Computed values

crystal	method	remark	Cl–V pair migration energy along [1-10] (Au sites) [eV]	Cl–V pair migration energy along [33-2] (Au sites) [eV]	Cl interstitial(cy) migration barrier along [1-10] [eV]	Cl interstitial(cy) migration barrier along [33-2] [eV]
Cl diffusion along the Σ11 (113)[1-10] symmetric tilt grain boundary in fcc Au	DFT-PBEsol	the same calculation in r2SCAN missed its lab check	0.89	1.25	0.37	0.47